In4Ga3As6Sb (space group Cm) | DFT-HSE06 | computed ε(lowest unoccupied) − ε(highest occupied) 0.071 eV